| Crystal | Space group | System | Functional | Remark | Result |
|---|---|---|---|---|---|
| CoIn4Cu5 | P3m1 | - | PET-OMat-S (machine-learned potential) | - | volume 17.5 Å³/atom |
| manganese aluminum | P4/mmm, No. 123 | 120° spin spiral | r2SCAN meta-GGA | doubtful | energy relative to the parallel start 72.68 meV per Mn atom |